DFT results

- half-Heusler MgCuBi (space group F-43m): optB88-vdW electronic DOS in a window of about ±0.2 eV centered on the Fermi energy 0.188 states/eV per atom, Fermi velocity averaged over the Fermi surface 7.824 10⁵ m/s
- FeB-type TiSi (space group Pnma), (100) surface, 16.1 Å film: rVV10 (remark: doubtful: it includes the strain energy of another functional's geometry) E_surf 2.5 J/m2